{"formula": "TiWCr2", "sg": "Fm-3m", "xc": "r2SCAN meta-GGA", "E_form [eV/atom]": 0.13}
{"formula": "La3Ni2Au2", "sg": "C2/m", "xc": "OFR2", "remark": "doubtful: it includes the strain energy of another functional's geometry", "E_form [eV/atom]": -0.64}
{"formula": "SrMgRh2Ge2", "sg": "P-3m1", "xc": "HSE06 hybrid DFT", "E_form [eV/atom]": -0.79}
{"formula": "Au2Ga2SeTe3", "sg": "C2", "xc": "HSE06 hybrid DFT", "E_form [eV/atom]": -0.34}